Simulation summary

According to DFT-PBEsol, a neutral missing Cd atom (site 2 of 3) in ordered Cd0.75Zn0.25S [P3m1] (simulation box of 32 atoms) has an average outward breathing displacement of the defect's nearest neighbours of -0.160 Å and a maximum displacement of a host atom from its unrelaxed position of 0.204 Å.

At the PBE+D3(BJ) level, neutral antisite Bi on the Sb sublattice (site 2 of 3) in BiSb3Se2Te4 [Cm] (simulation box of 30 atoms) shows an average outward breathing displacement of the defect's nearest neighbours of 0.052 Å and a maximum displacement of a host atom from its unrelaxed position of 0.074 Å.